Crystal; System; Functional; Remark; E_a from the adsorbed state [eV]; Apparent activation energy relative to the separated reactants [eV]
amorphous HfO2 film surface with an areal OH density of 6.7/nm²; "reaction CHO2* + H2O → HCOOH + OH* at a full inhibitor layer of HCOOH (bound by HCOOH + OH* → CHO2* + H2O; 6.7 per nm²), simulation cell cross-section 1.19 nm²"; HSE06-D3(BJ)//r2SCAN+rVV10; "r2SCAN+rVV10 missed its lab check on layers' densities and losses; a higher saddle may lie on the way; an unconfirmed saddle; one patch of a glass that a learned potential made"; 1.24; 0.59